Within PET-OMat-S (machine-learned potential), monoclinic ZnMg₄S₂SeTe₂ (Cm, monoclinic) is found to have a bulk modulus of 44 GPa.